First-principles data

Compound	Method	Δ‡S at 298 K and 1 bar (singlet PES, referenced to separated reactants) [J/(mol K)]	ZPE(TS) − ΣZPE(isolated reactants) for the singlet path [kJ/mol]
the gas-phase protolysis Ti(CH3)Cl3 + CH3CH(CH3)OH → Ti(CH3CH(CH3)O)(CH3)Cl2 + HCl	ωB97X-D3(BJ)	-177.5	-10.0